Calculated properties

- cesium potassium silver arsenide Cs2K3AgAs2 in R-3m, no. 166: DD-RSH-CAM with spin-orbit coupling computed band gap 1.87 eV
- MgRhPb in Pnma: r2SCAN modulus of rigidity (G) 31 GPa, Young's modulus of elasticity 84 GPa